Calculated properties

1. Sr5SSe4 (I4/mmm, No. 139): r2SCANh calculated energy band gap 3.21 eV
2. Ir5AuZn6 (Immm, No. 71), neutral vacant Ir site (VIr) (site 1 of 3), simulation box of 24 atoms: r²SCAN average outward breathing displacement of the defect's nearest neighbours -0.092 Å, largest host-atom relaxation distance 0.139 Å
3. Ag5Al(10-10) surface (P-62m, No. 189), 17.1 Å slab: PBEsol vacuum work function 4.29 eV
4. K2Pb2AsSb (P3m1), neutral Sb interstitial, 24-atom cell: HSE06 calculated E_gap (HOMO-LUMO) 0.000 eV
5. L10 NiPt (P4/mmm), As substituting for Ni, 12.5% As: PBEsol+DMFT largest persistent d-electron local moment in the paramagnet 0.365 Bohr magnetons, largest instantaneous d-shell moment m_inst 1.058 Bohr magnetons
6. AuSnSb (P3m1), neutral Sn-on-Sb antisite, 27-atom cell: r²SCAN (remark: doubtful) average DOS within approximately ±0.4 eV of the Fermi level 0.500 states/eV per atom
7. Hf2Au3Cu (P4mm): PET-MAD-S 1.6 (machine-learned potential) (remark: without LO-TO splitting) ω_max(Γ) 171 cm⁻¹
8. CaB2C2(100) surface (I4/mcm, No. 140), 8.0 Å slab: HSE06 calculated energy band gap 2.31 eV
9. Hf3ZrIn3(0001) surface (P6_3/m, No. 176), 5.0 Å slab: HISS (remark: doubtful: it includes the strain energy of another functional's geometry) specific surface energy 1.32 J m-2
10. InAlAsSb (Pmn21), (100) surface, 19.5 Å film: SG4 (remark: doubtful: it includes the strain energy of another functional's geometry) specific surface energy 0.49 J m-2
11. Zn2SiSe4 (I-42d): PET-OMAD-S (machine-learned potential) formation enthalpy -0.45 eV/atom
12. KInTe2(100) surface (I4/mcm, No. 140), 12.8 Å slab: HSE06 E_vac − E_CBM 3.74 eV
13. SrBiO2Cl (P2_1/m, No. 11): PBEsol formation enthalpy -2.08 eV/atom
14. TiRhCu(110) surface (I4mm, No. 107), 8.9 Å slab: vdW-DF3-opt2 vacuum work function 4.75 eV
15. CaFeNiAs2(100) surface (I-4m2, No. 119), 7.9 Å slab: WC (remark: not the ground state) net magnetic moment μ 0.47 μB/atom
16. Mo2S2SeTe, P atom occupying a Se lattice site (PSe) in a sheet, 1 of 6 replaced: HISS (remark: doubtful) ionization potential 5.60 eV